compound & case & theory & remark & result \\
\hline
amorphous indium zinc oxide with an atomic In:Zn ratio of 1:2 & Zn atom (bonded to 4 O; to 5 O without the defect; 3.61 Å from the defect) at an O vacancy holding one H (charge +1; as H on metal; the missing O was bonded to 3 In and 2 Zn; nearest metals Zn at 1.9 Å, In at 2.1 Å, In at 2.5 Å, In at 2.7 Å and Zn at 2.7 Å) & HSE06 on r2SCAN geometries & such values missed their lab check; a learned potential made the glass & quadrupole coupling C_Q of ⁶⁷Zn -22.6 MHz \\
amorphous gallium zinc oxide with an atomic Ga:Zn ratio of 1:2 & Zn atom (bonded to 4 O; 3.00 Å from the defect) at an O vacancy holding two H (charge 0; as two H on metals; the missing O was bonded to 2 Ga and 1 Zn; nearest metals Zn at 1.7 Å, Ga at 2.3 Å, Ga at 2.3 Å, Zn at 3.4 Å and Ga at 3.4 Å) & LAK on r2SCAN geometries & such values missed their lab check; a learned potential made the glass & quadrupole coupling C_Q of ⁶⁷Zn 16.9 MHz \\
amorphous InGaZnO_x (In/Ga/Zn molar ratio 1/1/4) & Zn atom (bonded to 4 O; 3.47 Å from the defect) at an O vacancy with one H 4.2 Å away (charge -1; as H on metal; the missing O was bonded to 1 In and 3 Zn; the metals nearest to the vacant site are Ga at 1.5 Å, In at 1.8 Å, Zn at 2.5 Å, Zn at 2.6 Å and Zn at 3.3 Å) & HSE06 on r2SCAN geometries & such values missed their lab check; a learned potential made the glass; metals trap two of the electrons, and in HSE06 such forms are almost never as stable as charge +1; the sign means little, as η is near 1 & quadrupole coupling C_Q of ⁶⁷Zn 17.7 MHz \\
amorphous In-Ga-Zn oxide (In:Ga:Zn = 5:1:3) & Zn atom (bonded to 5 O; 3.76 Å from the defect) at an O vacancy with one H 3.0 Å away (charge -1; as H on metal; the missing O was bonded to 1 Ga and 2 Zn; the metals nearest to the vacant site are Ga at 1.6 Å, Zn at 1.7 Å, Zn at 2.0 Å, Zn at 3.0 Å and Zn at 3.2 Å) & LAK on r2SCAN geometries & such values missed their lab check; a learned potential made the glass; it may ionize in a larger cell; metals trap two of the electrons, and in HSE06 such forms are almost never as stable as charge +1 & quadrupole coupling C_Q of ⁶⁷Zn 19.7 MHz \\
amorphous In-Zn oxide (In:Zn = 1:5) & Zn atom (bonded to 3 O; to 4 O without the defect; 2.11 Å from the defect) at an O vacancy (charge 0; the missing O was bonded to 1 In and 3 Zn; nearest metals Zn at 1.3 Å, Zn at 1.5 Å, Zn at 2.1 Å, In at 2.6 Å and In at 3.4 Å) & r2SCAN & such values missed their lab check; a learned potential made the glass; includes a lasting rearrangement of the glass & quadrupole coupling C_Q of ⁶⁷Zn 34.8 MHz; field-gradient asymmetry η 0.56 \\
amorphous gallium zinc oxide with an atomic Ga:Zn ratio of 1:1 & Zn atom (bonded to 4 O; 3.53 Å from the defect) at an O vacancy holding one H (charge -1; as H on metal; the missing O was bonded to 2 Ga and 1 Zn; nearest metals Zn at 1.7 Å, Ga at 1.9 Å, Zn at 2.5 Å, Zn at 3.0 Å and Ga at 3.1 Å) & HSE06 on r2SCAN geometries & such values missed their lab check; a learned potential made the glass; metals trap two of the electrons; includes a lasting rearrangement of the glass & quadrupole coupling C_Q of ⁶⁷Zn 17.9 MHz \\
amorphous In-Ga-Zn oxide (In:Ga:Zn = 3:2:1) & Zn atom (bonded to 4 O and 1 H; to 4 O without the defect; 1.82 Å from the defect) at interstitial H (charge -1; as H on metal; nearest metals Ga at 1.6 Å, Zn at 1.8 Å, Ga at 2.9 Å, Ga at 3.2 Å and In at 3.4 Å) & HSE06 on r2SCAN geometries & such values missed their lab check; a learned potential made the glass; usually not the lowest form at this charge & quadrupole coupling C_Q of ⁶⁷Zn 7.5 MHz \\
amorphous In-Ga-Zn oxide (In:Ga:Zn = 2:1:3) & Zn atom (bonded to 4 O at 1.95 to 2.04 Å), defect-free, quenched sample 6 & r2SCAN & such values missed their lab check; a learned potential made the glass & quadrupole coupling C_Q of ⁶⁷Zn 19.8 MHz; field-gradient asymmetry η 0.54 \\
amorphous indium zinc oxide with an atomic In:Zn ratio of 1:3 & Zn atom (neighbours O at 1.88, 1.93 and 1.94 Å; nearest metal Zn at 3.01 Å; 2.13 Å from the defect) at an O vacancy (charge +2; the missing O was bonded to 4 Zn; nearest metals Zn at 1.8 Å, Zn at 1.9 Å, Zn at 2.0 Å, Zn at 2.1 Å and Zn at 3.0 Å) & r2SCAN & such values missed their lab check; a learned potential made the glass & quadrupole coupling C_Q of ⁶⁷Zn 50.3 MHz; field-gradient asymmetry η 0.34 \\
amorphous In-Ga-Zn oxide (In:Ga:Zn = 2:3:1) & Zn atom (bonded to 4 O; 2.19 Å from the defect) at an O vacancy (charge 0; the missing O was bonded to 1 In, 1 Ga and 1 Zn; nearest metals In at 1.8 Å, Ga at 2.0 Å, Zn at 2.2 Å, In at 3.3 Å and In at 3.5 Å) & r2SCAN & such values missed their lab check; a learned potential made the glass; includes a lasting rearrangement of the glass & quadrupole coupling C_Q of ⁶⁷Zn -14.9 MHz; field-gradient asymmetry η 0.13 \\
amorphous InGaZnO_x (In/Ga/Zn molar ratio 1/3/6) & Zn atom (bonded to 4 O; 3.54 Å from the defect) at an O vacancy (charge +2; the missing O was bonded to 1 In and 3 Zn; nearest metals Zn at 2.2 Å, Zn at 2.2 Å, Zn at 2.3 Å, In at 2.4 Å and Zn at 3.0 Å) & r2SCAN & such values missed their lab check; a learned potential made the glass; includes a lasting rearrangement of the glass & quadrupole coupling C_Q of ⁶⁷Zn 13.7 MHz; field-gradient asymmetry η 0.42 \\
amorphous indium zinc oxide with an atomic In:Zn ratio of 2:1 & Zn atom (bonded to 4 O; 3.53 Å from the defect) at an O vacancy holding one H (charge -1; as H on metal; the missing O was bonded to 3 In and 1 Zn; nearest metals In at 1.9 Å, In at 2.1 Å, In at 2.6 Å, Zn at 2.7 Å and In at 2.9 Å) & HSE06 on r2SCAN geometries & such values missed their lab check; a learned potential made the glass; it may ionize in a larger cell; metals trap two of the electrons, and in HSE06 such forms are almost never as stable as charge +1 & quadrupole coupling C_Q of ⁶⁷Zn 43.2 MHz \\
amorphous Ga-Zn oxide (Ga:Zn = 1:5) & Zn atom (bonded to 4 O; 3.88 Å from the defect) (the higher in coupling of 2 such) at an O vacancy (charge 0; the missing O was bonded to 4 Zn; nearest metals Zn at 1.5 Å, Zn at 1.5 Å, Zn at 1.9 Å, Zn at 2.4 Å and Zn at 3.4 Å) & LAK on r2SCAN geometries & such values missed their lab check; a learned potential made the glass & quadrupole coupling C_Q of ⁶⁷Zn 17.1 MHz \\
amorphous InGaZnO_x (In/Ga/Zn molar ratio 5/1/6) & Zn atom (with a share of the trapped electrons; neighbours O at 2.05, 2.13 and 2.17 Å; nearest metal Zn at 2.60 Å; 1.56 Å from the defect) at an O vacancy (charge 0; the missing O was bonded to 4 Zn; nearest metals Zn at 1.5 Å, Zn at 1.6 Å, Zn at 1.7 Å, Zn at 2.9 Å and Zn at 3.2 Å) & LAK on r2SCAN geometries & such values missed their lab check; a learned potential made the glass & quadrupole coupling C_Q of ⁶⁷Zn 20.5 MHz; field-gradient asymmetry η 0.31 \\
amorphous InGaZnO_x (In/Ga/Zn molar ratio 2/1/2) & Zn atom (bonded to 4 O; 3.45 Å from the defect) at interstitial H (charge -1; as a hydroxyl; nearest metals Zn at 2.6 Å, In at 2.6 Å, In at 2.9 Å, In at 2.9 Å and In at 3.0 Å) & HSE06 on r2SCAN geometries & such values missed their lab check; a learned potential made the glass; it may ionize in a larger cell; metals trap two of the electrons, and in HSE06 such forms are almost never as stable as charge +1 & quadrupole coupling C_Q of ⁶⁷Zn 23.1 MHz \\
amorphous InGaZnO_x (In/Ga/Zn molar ratio 1/1/2) & Zn atom (bonded to 4 O; 2.24 Å from the defect) at an O vacancy (charge +2; the missing O was bonded to 4 Zn; nearest metals Zn at 1.9 Å, Zn at 2.2 Å, Zn at 2.4 Å, Zn at 2.7 Å and Zn at 2.9 Å) & LAK on r2SCAN geometries & such values missed their lab check; a learned potential made the glass & quadrupole coupling C_Q of ⁶⁷Zn 28.5 MHz \\
amorphous InGaZnO_x (In/Ga/Zn molar ratio 4/1/1) & Zn atom (bonded to 4 O; 3.55 Å from the defect) at an O vacancy (charge 0; the missing O was bonded to 2 In, 1 Ga and 1 Zn; nearest metals Zn at 1.7 Å, Ga at 2.0 Å, In at 2.4 Å, In at 2.6 Å and Ga at 3.2 Å) & LAK on r2SCAN geometries & such values missed their lab check; a learned potential made the glass & quadrupole coupling C_Q of ⁶⁷Zn -17.3 MHz \\
amorphous In-Ga-Zn oxide (In:Ga:Zn = 3:1:1) & Zn atom (bonded to 4 O; to 3 O without the defect; 3.31 Å from the defect) at an O vacancy (charge +2; the missing O was bonded to 3 In; nearest metals In at 2.4 Å, In at 2.5 Å, In at 3.0 Å, Zn at 3.1 Å and In at 3.2 Å) & r2SCAN & such values missed their lab check; a learned potential made the glass & quadrupole coupling C_Q of ⁶⁷Zn 32.5 MHz; field-gradient asymmetry η 0.85 \\
amorphous gallium zinc oxide with an atomic Ga:Zn ratio of 2:1 & Zn atom (bonded to 4 O; 3.43 Å from the defect) at an O vacancy (charge 0; the missing O was bonded to 3 Ga; nearest metals Ga at 1.3 Å, Ga at 1.8 Å, Ga at 2.9 Å, Zn at 3.4 Å and Ga at 3.5 Å) & HSE06 on r2SCAN geometries & such values missed their lab check; a learned potential made the glass; includes a lasting rearrangement of the glass & quadrupole coupling C_Q of ⁶⁷Zn 28.3 MHz \\